compound, space group, theory, computed band gap [eV]
Ta2V2Si4AsP3, I4mm, HSE, 0.00